Simulation summary

Task: estimate the ωB97M-V//PBE0-D3(BJ) result for the gas-phase reaction SiMe3(iPr-amd) → SiMe3 + iPr-amd (iPr-amd: N,N'-diisopropylacetamidinato) (remark: not checked against measurements).
Answer: bond dissociation enthalpy at 298 K 394.6 kJ/mol, Gibbs energy of reaction at 298 K and 1 bar 331 kJ/mol, Gibbs energy of reaction at 500 K and 1 bar 287 kJ/mol and Gibbs energy of reaction at 700 K and 1 bar 244 kJ/mol

Q: What does CCSD(T)//PBE0-D3(BJ) give for the gas-phase reaction MoO2Br2 → MoOBr2 + O (remark: not checked against measurements)?
A: The bond dissociation enthalpy at 298 K is 587.4 kJ/mol.

Task: estimate the ωB97M(2)//PBE0-D3(BJ) result for the gas-phase reaction SnMe(OMe)3 → Sn(OMe)3 + Me.
Answer: bond dissociation enthalpy at 298 K 290.7 kJ/mol

Task: estimate the CCSD(T)//PBE0-D3(BJ) result for the gas-phase reaction Zn(CH2Ph)Cl → ZnCl + CH2Ph (remark: the same calculation in ωB97M-V missed its lab check).
Answer: bond dissociation enthalpy at 298 K 274.1 kJ/mol